Simulation summary

3C-carborundum | HSE06 (partly with r²SCAN force constants) + Boltzmann transport (3- and 4-phonon and isotope scattering) (remark: only informally compared with measurements) | lattice thermal conductivity at 200 K 1010 W/(m K) | lattice thermal conductivity at 300 K 541 W/(m K) | lattice thermal conductivity at 400 K 364 W/(m K) | lattice thermal conductivity at 600 K 220 W/(m K) [observed: thermal conductivity 4.9 W/(cm K) (β)]
rhombohedral IGZO [No. 160], phosphorus-for-indium substitution, modeled as ordered, 1 x 10^20 defects per cm^3 of charge +2, ignoring phonon scattering by free carriers, mean over all directions | PBEsol (partly with r²SCAN force constants) + T-matrix and Boltzmann transport (remark: the same calculation in r2SCAN missed its lab check on dopants that give free carriers; the defect's scattering is probably a little low; the real, disordered material conducts heat much less well) | lattice thermal conductivity at 200 K 30.1 W/(m K) | lattice thermal conductivity at 400 K 13.8 W/(m K) | lattice thermal conductivity at 600 K 9.01 W/(m K)
wurtzite aluminium nitride [No. 186], rhenium-for-aluminum substitution, defect conc. 1E20/cm3, q = +2, 2 unpaired e⁻, directional avg., excl. free-carrier scattering | PBEsol (partly with r²SCAN force constants) + T-matrix and Boltzmann transport (remark: the same calculation in r2SCAN missed its lab check on dopants that give free carriers; the defect's scattering is probably a little low; leaves out scattering by the defect's spin or reorientation) | lattice thermal conductivity at 200 K 110 W/(m K) | lattice thermal conductivity at 400 K 77.1 W/(m K) | lattice thermal conductivity at 600 K 58.9 W/(m K)
zinc-blende aluminum monophosphide [No. 216], germanium-for-phosphorus substitution, q = -1, defect density 1×10²⁰ cm⁻³, without phonon-carrier scattering | PBEsol (partly with r²SCAN force constants) + T-matrix and Boltzmann transport (remark: the same calculation in r2SCAN missed its lab check on dopants that give free carriers; the defect's scattering is probably a little low) | lattice thermal conductivity at 200 K 71.0 W/(m K) | lattice thermal conductivity at 400 K 36.4 W/(m K) | lattice thermal conductivity at 600 K 24.7 W/(m K)